- AlAgSr2 in P21/m, #11, (010) facet, 7.0 Å film: DFT-r2SCAN mean NN distance 2.932 Å, distance between the top and bottom atomic planes of the slab 4.791 Å, minimum atomic pair distance r_min 2.513 Å
- Ga2Pt9Cr in P4/mmm, #123, cadmium at the gallium position, 1 in 8: DFT-PBEsol ΔE_sub 0.95 eV
- MgIr2Zn6 in R-3m: DFT-r2SCAN cell parameter a 7.328 Å, unit-cell edge length c 8.086 Å, density ρ 10.61 g/cm^3, mean NN distance 2.479 Å, minimum atomic pair distance r_min 2.409 Å
- PtNi3Nb4 in Fmm2, #42: PET-OMat-S (machine-learned potential) average volume per atom 15.0 Å3/atom
- NaO in Immm, (010) surface, 4.8 Å film: HISS theoretical band gap 3.83 eV
- GaIn7As5Sb3 in Pm, #6, sulfur at the arsenic position (site 4 of 5), 1 in 10: DFT-r2SCAN (remark: doubtful) ΔE_sub 0.02 eV
- Ca2PF in Pmmn, (010) surface, 10.6 Å film: TPSS theoretical lowest direct bandgap 0.158 eV
- TaRb2Cl6 in Fm-3m, #225: DFT (LDA) theoretical band gap 0.00 eV
- Ga2Ni2Sr in I4/mmm, #139, (101) facet, 11.5 Å film: DFT-r2SCAN surface energy σ 1.01 J/m²
- cadmium carbodiimide (CdCN2) in R-3m, #166, germanium at the nitrogen position, 6.25% Ge: SOGGA11-X theoretical max. energy gap near EF 1.597 eV, theoretical highest occupied to lowest unoccupied eigenvalue gap 0.000 eV, total spin magnetic moment of the cell 1 μ_B, largest single-site spin moment (m_max) 0.288 μ_B
- HfBi2SrS5O in P1, #1: SCAN theoretical band gap 2.02 eV
- Al4Cu2Co in Cm, #8, (010) facet, 5.5 Å film: DFT-PBEsol net magnetization 0.08 Bohr magnetons per atom
- Ga2Fe3 in R-3m, #166, (11-20) facet, 4.0 Å film: DFT-HSE06 (remark: doubtful: the cells may be in different spin or electronic states, so their differences needn't come from the stated change) net magnetization 1.77 Bohr magnetons per atom
- W2CrSe4Te2 in P3m1, neutral Cr vacancy, 36-atom cell: r2SCAN+rVV10 (remark: doubtful) mean outward relaxation of the nearest neighbours around the defect 0.129 Å, largest displacement of a host atom 0.250 Å
- In2Ag2GeO6 in C2/m, #12, (110) facet, 9.4 Å film: DFT-r2SCAN electron affinity 4.04 eV
- HgZn2S3 in Cmc21, (010) surface, 10.2 Å film: PET-OMAD-S (machine-learned potential) surface energy σ 0.43 J/m²
- InRh4Se8 in F-43m, #216: DFT-HSE06 theoretical band gap 0.00 eV
- CsY2TlSe4 in P-6m2, (11-20) surface, 4.1 Å film: DFT-HSE06 electron affinity 2.41 eV
- LaNiAgSi2 in P4/nmm, neutral La vacancy, 30-atom cell, from the pure elements: DFT-HSE06 (remark: doubtful: it includes the strain energy of another functional's geometry) formation energy E_f 5.42 eV
- Al6Ag5 in C2/m, #12, (100) facet, 9.3 Å film: DFT-r2SCAN mean density of states in a window of roughly ±0.2 eV centred on EF 0.259 states/eV per atom
- Bi2Sb2STe5, 2D form: DFT-PBEsol electron affinity 4.46 eV
- Mg2Au3Ag3 in Immm, (100) surface, 9.6 Å film: PET-OMat-S (machine-learned potential) surface energy σ 0.69 J/m²
- WLuO4 in P2/c, #13, (010) facet, 5.5 Å film: DFT-r2SCAN theoretical band gap 0.00 eV
- Sn3ScMg2 in Cmmm, #65, (010) facet, 7.1 Å film: DFT-HSE06 mean density of states in a window of roughly ±0.2 eV centred on EF 0.294 states/eV per atom